Calculated properties

GeAsSe (space group Pnna), substitutional iodine impurity at the selenium site (ISe) | DFT-HSE06 | shortest I–Ge bond length, q = +1 2.62 Å | I off-site displacement, q = +1 0.12 Å | shortest I–Ge bond length, q = -1 2.54 Å | I off-site displacement, q = -1 0.21 Å